Calculated properties

## trigonal VSnS3Te in #156, neutral sulfur antisite on the tellurium site, 24-atom cell
r²SCAN results
average DOS within approximately ±0.4 eV of the Fermi level: 0.317 states/eV per atom
spin polarisation of the electronic states near the Fermi level: 71.88 %
total spin magnetic moment of the cell: 4.669 Bohr magnetons
max. atomic spin moment m_s: 1.421 Bohr magnetons

## monoclinic Ru4Pd2Ni2Si7Ge in #8
HSE06 results
average DOS within approximately ±0.4 eV of the Fermi level: 0.196 states/eV per atom
energy of mixing ΔE_mix (reference states: Ru2PdNiGe4 and Ru2PdNiSi4, both in space group Pm): 7.431 meV/atom